Calculated properties

compound, symmetry, system, functional, remark, result
ordered W0.5Mo0.5SSe, C2/m, "2D sheet, 1-layer-thick film", r²SCAN+D3(BJ), -, cleavage energy 0.4 J/m²
Mg2MnI6, P-31m, -, HSE06, doubtful: it includes the strain energy of another functional's geometry, enthalpy of formation -1.2 eV/atom
Ni3Se4O10Cl2, C2/m, "neutral Ni vacancy (site 2 of 2), 38-atom cell, from the pure elements", HSE06, not the ground state, formation energy 6.9 eV
Cd3ZnSeTe3, Pmm2, "Ga substituting for Cd (next to 1 Se and 3 Te), 1 in 12", CAM-B3LYP, doubtful, total magnetization of the cell 1 Bohr magnetons
Ni5Co, P-6m2, "(11-20) surface plane, film 3.7 angstroms in thickness", PBEsol+DMFT, -, maximum dynamically screened moment of a d shell in the paramagnetic state 1.687 Bohr magnetons; largest instantaneous d-electron local moment 1.910 Bohr magnetons
Sn2Pd4La, I4/mcm, -, PET-OMat-S (machine-learned potential), -, softest optical mode frequency at q = 0 (negative if unstable) -29.00 cm^-1
Cs3GeF7, P4/mbm, "Ga substituting for Ge, 1/4 substitution", r²SCAN, -, lattice constant a 8.342 Å; c 6.254 Å; mean distance between the dopant and its 6 nearest neighbours 1.903 Å; change in average atomic volume -0.285 %
YbAu3, Pmmn, "(001) surface, 15.6 Å film", r²SCAN, -, work function 3.5 eV
Cs3H2F, Immm, "(001) surface, 13.0 Å film", PBEsol, -, surface energy per unit area 0.2 J/m²
PdSc2, Fd-3m, "Lu substituting for Sc (14-fold site), 1/16 substitution", r²SCAN+SOC, -, ΔE_sub 0.0 eV
PtCo, I41/amd, -, EAM (force field), -, elastic modulus C44 94.14 GPa; Poisson's ratio (Hill) 0.377; vL (polycrystal) 4.487 km s⁻¹; isotropic aggregate VS 1.997 km s⁻¹; elastic Debye temperature θD 286.2 K
CrLa2O6, C2/c, "(001) surface plane, film 12.0 angstroms in thickness", optB88-vdW, -, IP 5.3 eV